Computed values

| crystal | symmetry | method | density of states within about 0.2 eV of the Fermi level [states/eV per atom] | spin polarisation near the Fermi level [%] | largest spin moment on one atom [μB] |
|---|---|---|---|---|---|
| orthorhombic Mn2O5Sr3 | Immm, #71 | SCAN+rVV10 | 0.127 | 16.13 | 3.356 |